Calculations on Sc3Al5O12 [#148] with r²SCAN yield a net magnetic moment μ of 0.00 μB per atom. Calculations on AgZn2InTe4 [#121] with AMSET without the carriers' screening of phonons (r²SCAN's bands fitted to HSE06's, with spin-orbit coupling) yield an n-type Seebeck coefficient S (10¹⁹ cm⁻³, 900 K, AMSET) of -173 μV K⁻¹ and an intrinsic electron–polar-phonon scattering rate at 900 K of 63.3 per ps.